lutetium iron chromium oxide (LuFe₂CrO₆) [P1] (transition: Curie) was studied in r²SCAN linear response, where its mean-field TC from linear-response exchange parameters equals 1118 K.
Within hybrid DFT (HSE06), hafnium titanium oxide (HfTiO₄) [I4₁/a] is found to have a computed smallest direct band-gap energy Eg,dir of 5.12 eV.